Q: What does r2SCAN+rVV10 give for CoTe in P6_3/mmc?
A: The volume is 18.3 A^3/atom.

Q: What does r2SCAN+rVV10 give for InMoN2 in P-3m1?
A: The volume is 12.9 A^3/atom.

Q: What does r2SCAN+rVV10 give for VSe2 in Pa-3?
A: The volume is 20.1 A^3/atom.

Q: What does r2SCAN+rVV10 give for AlSnTaO6 in P321?
A: The volume is 10.6 A^3/atom.